Simulation summary

Within HISS, oxygen vacancy near the a-SiO2/a-InGaZnO4 interface (model 2) (d = 4.4 Å from interface 1 into a-SiO2, local coordination 2 × Si) (remark: one site in one model; a metastable level in HSE06; a nearby site is lower; a lower state of another sort isn't counted; not converged with the cell's size; the same calculation in HSE06 missed its lab check) is found to have a transition level above valence band of amorphous InGaZnO4 (+2/+1) of 2.85 eV.
V_O–S complex near the a-Al2O3/a-InGaZnO4 interface (z = 0.6 Å into amorphous Al2O3, with z = 0 at interface 1) was studied in HSE06 hybrid DFT (remark: one site in one model; a metastable level; the passivant doesn't stay bonded at the defect; includes a wider rearrangement of the stack; this method missed its lab check), where its transition level above valence band of amorphous InGaZnO4 (+3/+2) equals 0.97 eV.